## amorphous Al2O3 surface at a coverage of 7.2 OH per nm², surface Al atom (bonded to 4 O; 3.4 Å below the adsorbate-free surface's top heavy atom) beside intact adsorbed MoF6, at a coverage of 0.90/nm²
r²SCAN+rVV10 results
remark: one small patch, and a learned potential made the glass; the surface is metastable, as it has a lower form; includes a rearrangement of the slab; at best metastable, as a reacted form is lower; a bond of the surface opens
minimum bond distance r_min(Al–O): 1.72 Å
longest Al–O bond length: 1.88 Å

## ionizing electron–CF3COF collision producing CF3 + FCO⁺ + 2e in the gas phase, parent molecule: trifluoroacetyl fluoride
r²SCAN-D4//ωB97X-D3(BJ) results
thermochemical threshold E_th(0 K): 13.06 eV

## GaEt3 adsorbed on bare β-Ga2O3(010), not dissociated, surface concentration 0.73E14 cm-2
r²SCAN+rVV10 results
remark: the surface is metastable, as it has a lower form; at best metastable, as a reacted form is lower in r2SCAN+rVV10
Bader net charge on the adsorbed molecule or its fragments: 0.16 e
shift in the local vacuum level above the surface upon adsorption: -0.63 eV

## 4H-SiC, Cl(i) diffusion, path: the lowest for long-range travel within one plane, charge -1
DFT-r2SCAN results
remark: a rival form or path lies close; not checked against measurements
diffusion barrier at -1.5% volume change under isotropic (hydrostatic) strain: 1.304 eV
diffusion barrier at +1.5% volume change under isotropic (hydrostatic) strain: 1.247 eV
activation energy for migration under -2% biaxial strain in the (001) plane: 1.259 eV
activation energy for migration under +2% biaxial strain in the (001) plane: 1.273 eV
activation energy for migration in the most favorable orientation, uniaxially stressed along [100] to -1% strain: 1.392 eV
activation energy for migration in the most favorable orientation, uniaxially stressed along [100] to +1% strain: 1.343 eV

## substrate-free Hf0.5Zr0.5O2 film 8 cation layers thick, cut parallel to the (110) plane of the tetragonal P42/nmc crystal, orientation referred to a 3.6 Å × 3.6 Å × 5.2 Å cell, cation planes alternately Hf and Zr, 2 surface O per 26 Å² on each face replaced with 2 F apiece
one-shot HSE06 on r²SCAN+rVV10 orbitals and geometries results
remark: not checked against measurements
energy of the uncleaved crystal above the bulk monoclinic phase (space group P21/c): 125.9 meV per cation

## gaseous Sn(OEt), name: ethoxotin
PBE0-D3(BJ)//ωB97X-D3(BJ) results
remark: not checked against measurements
vertical IP: 6.70 eV
AIE: 6.38 eV
vertical EA: 0.85 eV
electron affinity (adiabatic): 1.01 eV
anion vertical electron detachment energy (VEDE): 1.10 eV

## sphalerite-type AlN with Zn and V occupying 33.3% and 16.7% of the cation sublattice, respectively, stress-free, Al24Zn16V8N48 SQS supercell, one configuration
r²SCAN+rVV10 results
remark: not checked against measurements
lattice parameter a: 4.445 Å

## gas-phase dissociative electron attachment e⁻ + SnCl2(NCMe) → SnCl(NCMe)⁻ (as loosely held pieces) + Cl, NCMe: acetonitrile
ωB97M-V//ωB97X-D3(BJ) results
remark: not checked against measurements
thermochemical threshold E_th(0 K): 2.76 eV

## free-standing slab model of the anatase (I41/amd) TiO2 (101) surface containing 4 cation layers, before adsorption
r²SCAN+rVV10 results
remark: not checked against measurements
specific surface energy (mean of both faces): 0.84 J m⁻²
vacuum-level difference ΔE_vac between the two sides (absolute value): 0.00 eV

## NiSi2 [Fm-3m], Re on Ni's site
DFT-r2SCAN results
remark: not checked against measurements
V_rel: 5.4 Å³
dE_f/dε for biaxial strain in the (001) plane, tension positive: -34 meV/%
slope of defect formation energy vs. axial tensile strain, uniaxial stress in the [100] direction: -10 meV/%

## CH3⁺ + CH2⁻ channel in the electron-impact ion-pair dissociation of gas-phase C2H5, parent molecule: ethyl radical
ωB97M-V//ωB97X-D3(BJ) results
remark: not checked against measurements
thermochemical threshold E_th(0 K): 13.36 eV

## amorphous In-Ga mixed oxide with a molar In-to-Ga ratio of 3:1, O atom (bonded to 2 In and 1 Ga; 3.25 Å from the defect) at an O vacancy (charge 0; the missing O was bonded to 3 In; nearest metals In at 1.8 Å, In at 2.2 Å, In at 2.3 Å, In at 2.8 Å and Ga at 3.8 Å)
HSE06 on r²SCAN geometries results
remark: such values missed their lab check; a learned potential made the glass
electric quadrupole coupling constant C_Q of the O-17 nucleus: 5.86 MHz

## amorphous In-Ga-Zn oxide (In:Ga:Zn = 10:1:1), O atom (bonded to 3 In and 1 Ga at 2.09 to 2.24 Å), defect-free, quenched sample 4
HSE06 on r²SCAN geometries results
remark: such values missed their lab check; a learned potential made the glass; the sign means little, as η is near 1
electric quadrupole coupling constant C_Q of the O-17 nucleus: 2.15 MHz

## Mo((CH3)3CN)2(N(CH3)2)2 adsorbed on Si-terminated hexagonal MoSi2(10-11)
optB88-vdW//rev-vdW-DF2 results
remark: the same calculation in rev-vdW-DF2 missed its lab check; some starts fell apart, so it may be short-lived
binding energy to the surface (negative if bound): -2.41 eV
formation energy ΔE_f with respect to solid molybdenum and gaseous CH4, NH3 and H2: 7.72 eV

## low quartz (SiO2), (V(O) + V(Si)) complex, charge -1, spin 1/2, about C1 symmetry, nucleus: Si with 4 O at 1.60 to 1.62 Å, 6.52 Å from the atom with the most spin
DFT-HSE06 results
remark: the isotropic part lacks core polarization
²⁹Si Fermi contact term: -1.57 MHz
anisotropic ²⁹Si hyperfine constant b (A∥ = a + 2b): -0.42 MHz

## COOH_ads on ruthenium (0001)
RPBE//rev-vdW-DF2 results
remark: the same calculation in rev-vdW-DF2 missed its lab check
formation energy (gas-phase references: H2O, CH4, H2): 1.88 eV

## a regular Si-O bond near the interface of amorphous La2O3 on amorphous SiO2, 2.7 Å into the amorphous SiO2 from interface 1, total charge 0, reaction: Si-O + a free H atom → Si• + H-O
LC-ωPBE + transition-state theory with a kT/h prefactor results
remark: one path at one site in one model; an end point may not be fully relaxed; may include a change elsewhere in the stack; more than one step, with one saddle converged; not checked against measurements
order of magnitude, log10(k/s⁻¹), of the forward rate with zero-point vibrational energy correction at 125 °C: 9.3
order of magnitude, log10(k/s⁻¹), of the forward rate with zero-point vibrational energy correction at 400 °C: 11.0

## amorphous WO3 with an OH density of 4.1 nm⁻², as a model of native W oxide, reaction aniline → C6H7N(H)* (in which the surface's O-H bond parts, with what it took from the surface in brackets), in-plane cell area 1.46 nm²
optB88-vdW//r²SCAN+rVV10 results
remark: not checked against measurements; one patch of a glass that a learned potential made
ΔE_rxn (separated reactants → adsorbed products): -1.45 eV

## Cu (111), bare, reaction [C6H6N]* + HfCp2Cl2 → Cl* + [C6H6N]Hf(C5H5)2Cl (HfCp2Cl2 = dichlorobis(cyclopentadienyl)hafnium) at a full inhibitor layer of aniline (bound by aniline → C6H6N* + ½ H2; 5.4 per nm²), 1.48 nm² slab cell, gas phase at 10 Pa
transition-state theory on rev-vdW-DF2//r²SCAN+rVV10 results
remark: not checked against measurements; a higher saddle may lie on the way; a surface atom is drawn up, over an unknown barrier; an inhibitor lifts off the surface, over an unknown barrier; an unconfirmed saddle; with estimated vibrations
Arrhenius activation energy E_a with the adsorbed state as initial state, T = 250 °C: 1.76 eV
log10 of the rate constant from the adsorbed state in s⁻¹ at 250 °C: -4.4
lg(k_rev/s⁻¹), T = 250 °C: 2.9
log10 of the reaction probability per surface collision at 250 °C: -19.1

## Mo(110), with half a layer of O in threefold hollows (2×1), C atom (bonded to H and 2 C; C-C 1.39 to 1.46 Å) of intact adsorbed MgCp2, coverage 0.89 per nm²
r²SCAN ΔSCF on r²SCAN+rVV10 geometries results
remark: its lab check passed, but had no case like this; partly dissociated, with a bond stretched by over 18%
C 1s binding energy (referenced to the Fermi level, calibrated to one measured line): 283.95 eV

## Si(110), with one H on each top Si atom, etch step (*Si)(*SiH)SiF2 + HF(g) + NH3(g) → (*Si)SiF3 + *SiH2 + NH3(g) (HF breaking the Si-Si chain bond, with NH3 as the proton's relay; once the site has reacted with 1 HF), 1.25 nm² cell
transition-state theory on r²SCAN+rVV10 results
remark: this method missed its lab check on barriers
log10 of the rate constant of crossing the barrier in s⁻¹ (from an intermediate, 25 °C): 1.5
log10 of the rate constant of crossing the barrier in s⁻¹ (from an intermediate, 250 °C): 6.6
log10 of the rate constant of crossing the barrier in s⁻¹ (from an intermediate, 600 °C): 9.4

## amorphous InGaZnO4, O atom (neighbours Zn at 2.06 Å (which has 4 O), In at 2.11 Å (5 O), In at 2.15 Å (5 O), In at 2.24 Å (6 O); 2.32 Å from the defect) at an O vacancy (charge +2; the missing O was bonded to 2 In, 1 Ga and 1 Zn; nearest metals In at 2.3 Å, In at 2.3 Å, Zn at 2.5 Å, Ga at 2.9 Å and Ga at 3.2 Å)
HSE06 ΔSCF on r²SCAN geometries results
remark: not checked against measurements; a learned potential made the glass; without the cell's charged background, about 0.2 eV higher per unit of positive charge
O 1s core-level shift (CLS) from the mean O binding energy in the pristine film: 0.86 eV

## anatase TiO2 supercell of 12 formula units with 2 Mg and 4 Ta substituting for Ti, most stable configuration found, cell and ions fully relaxed, P-1 symmetry
HSE06 on r²SCAN+rVV10 geometries results
remark: not checked against measurements
computed energy band gap: 4.20 eV

## the gas-phase dissociative ionization e⁻ + PH(tBu) → P(tBu) + H⁺ + 2 e⁻
r²SCAN-D4//ωB97X-D3(BJ) results
remark: not checked against measurements
thermochemical threshold E_th(0 K): 16.80 eV

## ion-pair production in the gas phase (e + AsH(OH) → As(OH)⁺ + H⁻ + e)
ωB97M-V//ωB97X-D3(BJ) results
remark: not checked against measurements
thermochemical threshold E_th(0 K): 10.37 eV

## 2H-WS2 [P63/mmc], Cl on S's site next to a vacancy of S, 2H polytype, at the measured lattice, charge +1, atom: Cl with 3 W at 2.43 Å, part of the defect
DFT-r2SCAN results
ground-state Bader charge of Cl: -0.50 e

## gaseous WI2, name: tungsten diiodide
ωB97X-D3(BJ) results
mode 1 harmonic frequency (3 modes sorted low to high): 31 cm^-1
mode 2 harmonic frequency (3 modes sorted low to high): 196 cm^-1
mode 3 harmonic frequency (3 modes sorted low to high): 248 cm^-1

## bare (111)-oriented iridium surface, C atom (in CH3; bonded to 3 H, and to 2 Ir of the surface; one of 2 alike) of reacted SiMe3(NHSiMe3) (split into C4H13NSi2 (on Ir) and 2 × CH3 (on Ir)), at a coverage of 0.98/nm²
PBEsol ΔSCF on r²SCAN+rVV10 geometries results
remark: not checked against measurements; other products may be lower
core-level C 1s binding-energy shift (relative to C bonded to 3 H and Si in gaseous SiMe3(NHSiMe3), after adding the adsorbate-free surface's work function): 0.64 eV

## W (110), bare, reaction [S]* + Hf(MeCp)2Me(OMe) → Me* + [S]Hf(MeCp)2(OMe)* (Hf(MeCp)2Me(OMe) = methoxo(methyl)bis(methylcyclopentadienyl)hafnium) at a full inhibitor layer of butanethiol (bound by BuSH → C4H9* + S* + ½ H2; 2.7 per nm²), in-plane cell area 1.48 nm²
rev-vdW-DF2//r²SCAN+rVV10 results
remark: not checked against measurements; from a constrained structure, not a true saddle
transition-state energy referenced to the reactants at infinite separation: 0.73 eV
transition-state energy relative to the adsorbed state: 1.54 eV

## a regular Al-O bond near the interface of amorphous Al2O3 on amorphous InGaZnO4, 0.3 Å into the amorphous InGaZnO4 from interface 1, total charge 0, reaction: among the atoms of Al-O + HF, a step that breaks In-O, In-O, In-O, In-O, In-O, O-Al and O-H and forms In-F, In-O, In-O, In-O, In-O, O-Al and O-H
DFT-r2SCAN results
remark: one path at one site in one model; a more direct path may be much lower; may include a change elsewhere in the stack; not checked against measurements
E_a (forward): 1.80 eV
reverse activation energy: 1.57 eV

## gas-phase reaction Al(dmap)Cl2 → AlHCl2 + CH3N(CH3)CH2C(CH3)O, dmap: 1-dimethylamino-2-propoxide
rev-vdW-DF2//PBE0-D3(BJ) results
remark: not checked against measurements
ΔH_298K of reaction: 291.0 kJ mol⁻¹

## gas-phase dissociation (SiMe2OMe)2O → CH3OSi(CH3)2OSi(CH3)2OCH2 + H, parent molecule: 1,3-dimethoxytetramethyldisiloxane
r²SCAN-D4//ωB97X-D3(BJ) results
remark: not checked against measurements
dissociation energy at 0 K: 3.85 eV